First-principles data

GGA-PBEsol predicts that Nb2NiLaO7Cl (space group P4/mmm) has a density of states within about 0.4 eV of the Fermi level of 0.268 states/eV per atom, a spin polarisation near the Fermi level of -34.50 % and a largest spin moment on one atom of 0.473 μB.

PBEsol+SOC gives TaCaO2 (space group C2/m) (in the CaVO2 lattice) a density of states within about 0.4 eV of the Fermi level of 0.359 states/eV per atom.

SOGGA gives WCrZr10 (space group P-1) ((001) in-plane biaxial strain of +1.6%) a density of states within about 0.4 eV of the Fermi level of 1.418 states/eV per atom.

SG4 predicts that Ni2PtCoSi4 (space group Fmm2) (I4mm chemical order, 100% hetero-pairs) has a density of states within about 0.4 eV of the Fermi level of 0.400 states/eV per atom.